Measurements on ZrO2 (tetragonal, P42/nmc) find a mean surface energy of 0.9 J/m² (powder, nanostructure, surface enthalpy, nanocrystalline, area from XRD crystallite size, oxide melt solution calorimetry). We ran r²SCAN on a (001)-oriented surface of tetragonal zirconia (ZrO2) in P42/nmc, No. 137 and found that its surface energy is 1.4 J/m².